Task: estimate the optB86b-vdW on r²SCAN geometries result for vacancy-assisted Fe migration in titanium disilicide (TiSi2) [Cmcm, No. 63] (substituting for Ti, with an Ti vacancy partner, cell setting a < c < b) (remark: not checked against measurements).
Answer: binding energy of the solute–vacancy pair (positive values mean binding) 0.07 eV

Q: What does r2SCAN give for vacancy-assisted Sn migration in titanium silicon carbide (Ti3SiC2) [P6_3/mmc, No. 194] (on the Si sublattice, in a pair with one Si vacancy) (remark: not checked against measurements)?
A: The binding energy of the solute–vacancy pair (positive values mean binding) is 0.00 eV.